Computed values

crystal & symmetry & system & method & computed band gap [eV] \\
\hline
NbTi$_3$Si$_3$Ge & Pm, No. 6 & strained +4.5% in shear between [010] and [001] & PBEsol & 0.00 \\
Zr3HfO8 & P-4m2 & +1.5% biaxial strain in the (001) plane & GW (G₀W₀@PBE) & 5.34 \\